First-principles data

Within DFT-HSE06, the (110) face of TiPdZn2 (F-43m, No. 216) (4.3 Å thick layer) (remark: doubtful) is found to have a DOS near E_F (about ±0.2 eV) of 0.479 states/eV per atom.